Computed values

Q: What does optB86b-vdW give for ZrI [R-3m]?
A: The net magnetic moment is 0.00 μB/atom.

Task: estimate the r²SCAN result for Ba(BrO3)Br [R3m].
Answer: net magnetic moment 0.00 μB/atom